Y2ScInN4 (No. 160) by LDA => mean electron effective mass 0.38 electron masses
CoNiSi (No. 216) by GGA-PBEsol => density 6.478 g/cm³, mean distance to the nearest neighbour 2.298 Å, lattice constant a 5.306 Å, mean distance from the Co site to its 4 nearest neighbours 2.298 Å
AlBNAs (No. 187) by PBE+D3(BJ) => formation energy -0.1 eV per atom
In2Al5P7 (No. 160), at the lattice parameters of In2Ga5P7 by GGA-PBEsol => mean distance to the nearest neighbour 2.378 Å, mean distance from the Al site to its 4 nearest neighbours 2.381 Å